DFT results

When a neutral La vacancy in LaFeSi (space group P4/nmm) (24-atom cell, from the pure elements) is calculated with DFT (LDA) (remark: doubtful: it includes the strain energy of another functional's geometry), the energy of formation is 3.5 eV.
When a neutral Ge-on-Si antisite (site 3 of 13) in GeSi13 (space group Cm) (42-atom cell, Si-rich) is calculated with PET-MAD-S 1.6 (machine-learned potential), the energy of formation is 0.0 eV.
We ran DFT (LDA) on a Vac_Te× center (next to 3 Nb) in hexagonal NbWTe₄ (space group #187) (24-atom simulation cell, with respect to the elemental phases) (remark: doubtful: it includes the strain energy of another functional's geometry) and found that its energy of formation is 2.2 eV.
We ran PBE+D3(BJ) on a Va_V× center in hexagonal VNbSe₄ (space group #187) (24-atom simulation cell, with respect to the elemental phases) and found that its energy of formation is 3.8 eV.
When a neutral Nb-on-Hf antisite (site 2 of 3) in Hf5Nb3N8 (space group P2/m) (32-atom cell, from the pure elements) is calculated with DFT-PBE, the energy of formation is 1.3 eV.
We ran PET-OMat-S (machine-learned potential) on a Vac_Ti× center (site 2 of 2) in monoclinic HfTiSi₃Ge (space group #8) (24-atom simulation cell, with respect to the elemental phases) and found that its energy of formation is 2.8 eV.
We ran DFT-PBE on a Hᵢ× center in rhombohedral GeSi₇ (space group #160) (biaxially strained by +1% in the (0001) plane ({111} in cubic notation), cell of 32 atoms, elemental reference states) (remark: doubtful: it includes the strain energy of another functional's geometry) and found that its energy of formation is 1.6 eV.
We ran DFT (LDA) on a Vac_O× center (next to 1 Cd, 1 Mg and 2 Zn) in monoclinic MgCdZnO₃ (space group #4) (24-atom simulation cell, with respect to the elemental phases) (remark: doubtful: it includes the strain energy of another functional's geometry) and found that its energy of formation is 4.2 eV.
We ran PBE+D3(BJ) on a Vac_In× center (site 4 of 6) in trigonal In₃P₂As (space group #156) (36-atom simulation cell, with respect to the elemental phases) (remark: doubtful: it includes the strain energy of another functional's geometry) and found that its energy of formation is 3.6 eV.
We ran SevenNet-l3i5 (machine-learned potential) on a Siᵢ× center in monoclinic YScSi₂O₇ (space group #12) (44-atom simulation cell, with respect to the elemental phases) and found that its energy of formation is 4.2 eV.
We ran SevenNet-0+D3(BJ) (machine-learned potential) on a Vac_N× center (site 3 of 4) in monoclinic Ge₃Si₃N₈ (space group #5) (28-atom simulation cell, with respect to the elemental phases) and found that its energy of formation is 4.0 eV.
We ran DFT (LDA) on a neutral O vacancy (next to 4 Zn) in MgZn2O3 (space group P3m1) (under +0.75% of biaxial strain in the (0001) plane ({111} on the underlying cubic axes), 24-atom cell, from the pure elements) (remark: doubtful: it includes the strain energy of another functional's geometry) and found that its energy of formation is 4.8 eV.